Computed values

Calculations on Mo$_{3}$S$_{4}$SeTe (Cm) (at p = 2 GPa) with rVV10 yield a lowest zone-center optical phonon frequency (negative if imaginary) of 93.08 cm-1.
With GFN1-xTB (tight binding), we obtain for ordered GaP$_{0.2}$As$_{0.8}$ (I-4m2) (+1.6% biaxial strain parallel to (001)) a lowest zone-center optical phonon frequency (negative if imaginary) of 52.52 cm-1.
With r²SCAN, we obtain for YSc$_{2}$InN (P4/mmm) a lowest zone-center optical phonon frequency (negative if imaginary) of 112.5 cm-1.
With HSE03, we obtain for PtPbAsO6 (P312) a lowest zone-center optical phonon frequency (negative if imaginary) of 102.9 cm-1.
With GGA-PBEsol, we obtain for Al4GeSnO10 (Amm2) a lowest zone-center optical phonon frequency (negative if imaginary) of 135.3 cm-1, a one-third of the trace of the high-frequency dielectric tensor of 3.499 and a mean long-wavelength refractive index of 1.871.
With HSE06, we obtain for Na$_{3}$In$_{3}$SeS$_{5}$ (P31m) (at p = 1.5 GPa) a lowest zone-center optical phonon frequency (negative if imaginary) of 83.84 cm-1.
Calculations on hexagonal-diamond germanium (P6$_{3}$/mmc) (strained +1.5% in shear between [0001] and [11-20]) with Tersoff (force field) yield a lowest zone-center optical phonon frequency (negative if imaginary) of 110.5 cm-1.
Calculations on Zr3N2 (R-3m) (+2.4% uniaxial strain along [1-100], other dimensions held) with GGA-PBEsol yield a lowest zone-center optical phonon frequency (negative if imaginary) of 94.23 cm-1.